Simulation summary

Crystal & Symmetry & System & Method & Remark & Energy of substitution [eV] \\
\hline
AgAlO2 & Pna21 & In substituting for Al, 1 in 8 & LDA & doubtful: it includes the strain energy of another functional's geometry & 4.77 \\
NiAg$_{2}$Al$_{5}$ & R3m, #160 & substitutional Au on the Ag site (next to 6 Ag and 6 Al), on 1 of 8 sublattice sites & PBEsol & - & -0.46 \\
tetragonal PbTiO$_{3}$ & P4mm, #99 & substitutional Sc on the Pb site, on 1 of 8 sublattice sites & r²SCAN+rVV10 & - & -3.66 \\
NbSe$_{2}$ & Cm, #8 & substitutional Sb on the Se site (site 2 of 2), on 1 of 24 sublattice sites & HSE06+D3(BJ) & - & 1.34 \\
alpha-GeTe & R3m & Pb substituting for Ge, 1 in 27 & PBEsol & - & -0.28 \\
HfZrTaSe6 & P3m1 & Nb substituting for Ta, 1 in 4 & HSE06+D3(BJ) & doubtful: it includes the strain energy of another functional's geometry & -0.06 \\
BaScCuTe$_{3}$ & Cmcm, #63 & substitutional Na on the Ba site, on 1 of 6 sublattice sites & PBEsol & - & 2.17 \\
CoNi$_{2}$Cu & P4/mmm, #123 & substitutional Mn on the Cu site, on 1 of 8 sublattice sites & SevenNet-0 (machine-learned potential) & - & -0.30 \\